* CuInP$_{2}$S$_{6}$-type monolayer of CuBiP$_{2}$Se$_{6}$, relaxed from a polar starting point, upward polarization: r2SCAN+rVV10 (remark: not checked against measurements; another form is lower than the polar one) thickness d (outermost atomic plane to outermost atomic plane) 3.58 Å, out-of-plane dipole moment per unit area P_2D (positive upward) 2.57 pC/m, electrostatic potential difference (top vacuum minus bottom vacuum) 0.290 V